{"formula": "amorphous Ta40W40Si20", "xc": "DFT-r2SCAN", "remark": "a learned potential made the glass", "mass density ρm [g cm⁻³]": 15.3}
{"formula": "amorphous Zr56Hf23La13Si8 oxide", "xc": "r2SCAN+rVV10", "remark": "a learned potential made the glass", "mass density ρm [g cm⁻³]": 6.23}
{"formula": "amorphous As34In6Se60", "xc": "r2SCAN+rVV10", "remark": "a learned potential made the glass", "mass density ρm [g cm⁻³]": 4.56}
{"formula": "amorphous Ge39Sb28Se33", "xc": "r2SCAN+rVV10", "remark": "a learned potential made the glass", "dens. [g cm⁻³]": 5.230, "elastic modulus (E) [GPa]": 33.489, "average atomic coordination": 3.110, "mean bond length ⟨d⟩ [angstrom]": 2.582, "ΔEf [eV/atom]": -0.021}
{"formula": "amorphous 91.3SiO2·8.7Ta2O5", "xc": "a learned potential", "dens. [g cm⁻³]": 2.954, "total atomic number density [atoms/nm³]": 63.848, "coordination number averaged over all cations": 4.178}
{"formula": "amorphous 50Ta2O5·26.9Al2O3·8.3Bi2O3·14.8TiO2", "xc": "r2SCAN+rVV10", "remark": "a learned potential made the glass", "dens. [g cm⁻³]": 6.557, "elastic modulus (E) [GPa]": 94.857, "average number of nearest neighbors per cation": 5.291, "mean bond length ⟨d⟩ [angstrom]": 1.958, "ΔEf [eV/atom]": -2.970}
{"formula": "amorphous Ge50Sb5Te18Se27", "xc": "r2SCAN+rVV10", "remark": "a learned potential made the glass", "mass density ρm [g cm⁻³]": 5.14}
{"formula": "amorphous Si60Y40 oxynitride with 38% N", "xc": "a learned potential", "dens. [g cm⁻³]": 3.863, "total atomic number density [atoms/nm³]": 77.446, "coordination number averaged over all cations": 5.041}
{"formula": "amorphous 43.9Ta2O5·56.1TiO2", "xc": "r2SCAN+rVV10", "remark": "a learned potential made the glass", "dens. [g cm⁻³]": 6.456, "elastic modulus (E) [GPa]": 101.984, "average number of nearest neighbors per cation": 5.633, "mean bond length ⟨d⟩ [angstrom]": 1.952, "ΔEf [eV/atom]": -3.114}
{"formula": "amorphous Co69B31", "xc": "DFT-r2SCAN", "remark": "a learned potential made the glass", "mass density ρm [g cm⁻³]": 8.04}
{"formula": "amorphous (ZnO)0.876(In2O3)0.124", "xc": "r2SCAN+rVV10", "remark": "a learned potential made the glass", "mass density ρm [g cm⁻³]": 5.85}
{"formula": "amorphous Si0.69Y0.31O1.144N0.467", "xc": "a learned potential", "dens. [g cm⁻³]": 3.493, "total atomic number density [atoms/nm³]": 76.513, "coordination number averaged over all cations": 4.764}
{"formula": "amorphous Si69La21Al10 oxide", "xc": "r2SCAN+rVV10", "remark": "a learned potential made the glass", "mass density ρm [g cm⁻³]": 3.39}
{"formula": "amorphous 20.1La2O3·35.1GeO2·35.1TiO2·9.7Ta2O5", "xc": "r2SCAN+rVV10", "remark": "a learned potential made the glass", "dens. [g cm⁻³]": 5.616, "elastic modulus (E) [GPa]": 92.109, "average number of nearest neighbors per cation": 5.922, "mean bond length ⟨d⟩ [angstrom]": 2.151, "ΔEf [eV/atom]": -3.022}
{"formula": "amorphous Fe55Hf17B8P20", "xc": "DFT-r2SCAN", "remark": "a learned potential made the glass", "mass density ρm [g cm⁻³]": 8.70}
{"formula": "amorphous Hf0.9Sr0.1O1.453N0.298", "xc": "r2SCAN+rVV10", "remark": "a learned potential made the glass", "dens. [g cm⁻³]": 9.043, "elastic modulus (E) [GPa]": 132.699, "average number of nearest neighbors per cation": 6.208, "mean bond length ⟨d⟩ [angstrom]": 2.176, "ΔEf [eV/atom]": -3.329}
{"formula": "amorphous 66.7SiO2·19.3Y2O3·14La2O3", "xc": "r2SCAN+rVV10", "remark": "a learned potential made the glass", "mass density ρm [g cm⁻³]": 4.25}
{"formula": "amorphous 68.4SnO2·26.3Ga2O3·5.3Al2O3", "xc": "r2SCAN+rVV10", "remark": "a learned potential made the glass", "dens. [g cm⁻³]": 5.955, "elastic modulus (E) [GPa]": 134.353, "average number of nearest neighbors per cation": 5.332, "mean bond length ⟨d⟩ [angstrom]": 1.992, "ΔEf [eV/atom]": -1.944}
{"formula": "amorphous Ge22As42Se36", "xc": "r2SCAN+rVV10", "remark": "a learned potential made the glass", "dens. [g cm⁻³]": 4.621, "elastic modulus (E) [GPa]": 25.671, "average atomic coordination": 2.863, "mean bond length ⟨d⟩ [angstrom]": 2.445, "ΔEf [eV/atom]": -0.041}
{"formula": "amorphous Si21Te27Se52", "xc": "r2SCAN+rVV10", "remark": "a learned potential made the glass", "mass density ρm [g cm⁻³]": 4.16}
{"formula": "amorphous 66.3HfO2·16.3Al2O3·17.4BaO", "xc": "r2SCAN+rVV10", "remark": "a learned potential made the glass", "dens. [g cm⁻³]": 7.221, "elastic modulus (E) [GPa]": 119.949, "average number of nearest neighbors per cation": 5.991, "mean bond length ⟨d⟩ [angstrom]": 2.184, "ΔEf [eV/atom]": -3.550}
{"formula": "amorphous Hf0.8Sr0.11Si0.09O1.446N0.296", "xc": "r2SCAN+rVV10", "remark": "a learned potential made the glass", "dens. [g cm⁻³]": 8.223, "elastic modulus (E) [GPa]": 124.124, "average number of nearest neighbors per cation": 5.912, "mean bond length ⟨d⟩ [angstrom]": 2.152, "ΔEf [eV/atom]": -3.252}
{"formula": "amorphous Si64Mg36 oxynitride with 63% N", "xc": "r2SCAN+rVV10", "remark": "a learned potential made the glass", "dens. [g cm⁻³]": 2.901, "elastic modulus (E) [GPa]": 167.890, "average number of nearest neighbors per cation": 4.247, "mean bond length ⟨d⟩ [angstrom]": 1.868, "ΔEf [eV/atom]": -1.769}
{"formula": "amorphous 25.8In2O3·30.2SiO2·28.9SnO2·15.1MgO", "xc": "r2SCAN+rVV10", "remark": "a learned potential made the glass", "dens. [g cm⁻³]": 5.365, "elastic modulus (E) [GPa]": 93.834, "average number of nearest neighbors per cation": 5.218, "mean bond length ⟨d⟩ [angstrom]": 2.017, "ΔEf [eV/atom]": -2.190}